First-principles data

r2SCAN meta-GGA run on Ca3Cu3Ge (space group C2/m, monoclinic) finished: unscreened plasma energy of the conduction electrons = 3.17 eV, smallest principal Drude plasma energy ħω_p = 1.82 eV, ħω of the lowest plasmon = 11.79 eV, Q_LSP (−ε′/ε″) at 633 nm = 0.41, fraction of incident sunlight absorbed by an opaque specimen = 39 %, fraction of daylight transmitted by a 10-nm-thick film = 38 %